{"compound": "Sr2SnI6", "space_group": "C2/m", "system": "+3% biaxial strain in the (001) plane, other dimensions held", "method": "LDA", "strain energy per atom [meV/atom]": 8.386, "mean in-plane stress σ∥ (positive = tensile) [GPa]": 0.965}
{"compound": "ZnSr2O2ClBr", "space_group": "I4mm, #107", "method": "r2SCAN", "volume per atom [Å3/atom]": 19.2}
{"compound": "Ba2TlTaO6", "space_group": "Fm-3m", "system": "+0.8% uniaxial strain along [001]", "method": "LDA", "computed Eg [eV]": 2.50}
{"compound": "InScS2", "space_group": "R3m, #160", "method": "PET-OMAD-S (machine-learned potential)", "volume per atom [Å3/atom]": 21.5}